{"compound": "amorphous InGaZnO4 generated with a cooling rate of 3 K/ps", "system": "Zn atom (neighbours O at 2.02, 2.04, 2.10 and 2.11 Å; H at 1.76 Å; nearest metal Zn at 2.77 Å; 1.76 Å from the defect) at interstitial H (charge -1; as H on metal; nearest metals Zn at 1.8 Å, In at 2.0 Å, Zn at 2.1 Å, Ga at 3.1 Å and Ga at 3.4 Å)", "method": "LAK on r2SCAN geometries", "remark": "such values missed their lab check; a learned potential made the glass; usually not the lowest form at this charge; includes a lasting rearrangement of the glass", "C_Q(⁶⁷Zn) [MHz]": 21.6, "electric field gradient asymmetry parameter": 0.18}
{"compound": "a-SiO2 with CH3 bonded to surface Si at 4.1 groups/nm²", "system": "intact adsorbed HfCl4, surface coverage 0.69 nm⁻²", "method": "r2SCAN on r2SCAN+rVV10 geometries", "remark": "one small patch, and a learned potential made the glass; at best metastable, as a reacted form is lower", "adsorption-induced vacuum level shift ΔE_vac (relative to the surface without adsorbate) [eV]": 1.11}